Calculated properties

With r2SCAN meta-GGA, we obtain for NbN (Fm3̄m) ([111] tensile deformation with full transverse and shear relaxation) (remark: in r2SCAN the structure is unstable, or nearly so, even before it's strained) an interatomic distance of the most elongated Nb-N neighbor pair at 0% strain in tension of 2.206 Å, an interatomic distance of the most elongated Nb-N neighbor pair at 1% strain in tension of 2.207 Å, an interatomic distance of the most elongated Nb-N neighbor pair at 2.5% strain in tension of 2.210 Å, an interatomic distance of the most elongated Nb-N neighbor pair at 5% strain in tension of 2.216 Å, an interatomic distance of the most elongated Nb-N neighbor pair at 7.5% strain in tension of 2.222 Å and an interatomic distance of the most elongated Nb-N neighbor pair at 10% strain in tension of 2.230 Å.